When CaH12O6Br2 [P321] (+1% uniaxial strain parallel to [0001]) is calculated with MACE-MPA-0 (machine-learned potential), the E_strain is 0.088 meV/atom and the axial stress under uniaxial loading (tensile positive) is 0.246 GPa. We ran PBE+D3(BJ) on 2H-silver aluminium oxide ((0001) biaxial strain, ε = +0.5%) and found that its E_strain is 0.620 meV/atom and its average in-plane stress (tensile positive) is 1.817 GPa.